| compound | system | theory | remark | static relative permittivity εr normal to c at constant strain | low-frequency dielectric constant for E ∥ c, clamped cell |
|---|---|---|---|---|---|
| wurtzite ZnO with 8.33% Cd on the cation sublattice | (0001) film, equibiaxial strain 0%, one SQS realization, cell contents Zn44Cd4O48 | r2SCAN+rVV10 | not checked against measurements | 9.04 | 9.87 |
| wurtzite GaN with Mg on 12.5% of the cation sites and Sn on 12.5% of the cation sites | stress-free, one quasi-random Ga36Mg6Sn6N48 cell | DFT-PBEsol | not checked against measurements | 10.86 | 12.29 |
| wurtzite GaN with Be on 4.17% of the cation sites and Ge on 4.17% of the cation sites | stress-free, one quasi-random Ga44Be2Ge2N48 cell | DFT-r2SCAN | not checked against measurements | 9.69 | 10.72 |
| wurtzite ZnO:Sn with 2.08% cation-site substitution and 2.08% of cation sites vacant for charge compensation | 0 GPa, Zn46SnO48 quasirandom supercell, single configuration | DFT-PBEsol | not checked against measurements; the gap is narrow, which makes responses unsure | 10.41 | 11.21 |